Calculated properties

crystal & case & method & remark & Fermi contact term of the ⁶⁹Ga nucleus [MHz] & ⁶⁹Ga principal hyperfine coupling (smallest in magnitude) [MHz] & principal ⁶⁹Ga hyperfine coupling constant of intermediate magnitude [MHz] & ⁶⁹Ga hyperfine tensor eigenvalue of greatest magnitude [MHz] \\
\hline
a-Ga-Zn-O (cation ratio Ga:Zn = 5:1) & Ga atom (neighbours O at 1.90, 1.92, 1.95, 1.96 and 2.09 Å; nearest metal Ga at 2.80 Å; 2.12 Å from the defect) at an O vacancy (charge +1; the missing O was bonded to 3 Ga and 1 Zn; nearest metals Ga at 1.7 Å, Ga at 2.1 Å, Ga at 2.1 Å, Zn at 2.7 Å and Ga at 3.5 Å) & r2SCAN & not checked against measurements; a learned potential made the glass; this method's Ga and In couplings were 30 to 70% too small in two measured radicals; the isotropic part lacks core polarization; this form is never the stable one in HSE06 & 44.7 & 37.3 & 38.4 & 58.3 \\